Calculated properties

Within WC, orthorhombic Hf₂Ti₂N [Cmmm] is found to have a DOS within ~0.4 eV of EF of 0.860 states/eV per atom.
Within mBEEF, the (110) face of tetragonal Hf₃Pd₅ [P4/mmm] (12.0 Å slab) is found to have a DOS within ~0.2 eV of EF of 0.530 states/eV per atom.
The (100) face of tetragonal K₃OBr [P4/mbm] (10.9 Å slab) was studied in mBEEF, where its electron affinity equals 1.0 eV.
Within HSE06, the (110) face of tetragonal TiNi₄Al₅ [P4/mmm] (8.1 Å slab) is found to have a DOS within ~0.2 eV of EF of 0.375 states/eV per atom.
Within r2SCAN+rVV10, 1T-niobium(IV) sulfide is found to have a DOS within ~0.4 eV of EF of 0.518 states/eV per atom.
The (001) face of orthorhombic Ti₆TaCo₅ [Immm] (18.9 Å slab) was studied in r²SCAN (remark: doubtful), where its DOS within ~0.2 eV of EF equals 0.709 states/eV per atom, its degree of spin polarisation around EF equals 10.49 % and its maximum atom-resolved spin moment equals 1.390 μ_B.
A Te-for-Cl substitution in monoclinic CdC₄N₂H₄Cl₂ [C2/m] (substituted fraction x = 1/4) was studied in r2SCAN+D4, where its cell spin magnetic moment equals 1 μ_B and its maximum atom-resolved spin moment equals 0.495 μ_B.
Within MACE-MPA-0 (machine-learned potential), cubic Ba₂RuAlO₆ [Fm3̄m] (remark: not the ground state) is found to have a cell volume per atom of 13 A^3/atom.
Within r2SCAN+SOC, a neutral Mg-on-In antisite defect (site 1 of 2) in tetragonal MgRh₄In₃ [I4/mmm] (32-site supercell, all Δμ = 0 relative to the elemental phases) (remark: doubtful: it includes the strain energy of another functional's geometry) is found to have a formation energy E_f of 0.1 eV.
PtPdNi2Si2 [P4mm] was studied in PET-OMat-S (machine-learned potential), where its incompressibility equals 194 GPa.
Within r²SCAN, the (11-20) surface of RbMgIrCl6 [P312] (12.5 Å film) is found to have an ionisation energy of 6.5 eV.
A Hf-for-La substitution in tetragonal LaPtGe₃ [I4mm] (substituted fraction x = 1/5) was studied in GGA-PBEsol, where its lattice constant a equals 4.515 Å, its cell parameter along the c axis equals 9.691 Å, its average distance from the dopant site to its 17 nearest neighbors equals 3.395 Å and its volume change per atom equals -0.578 %.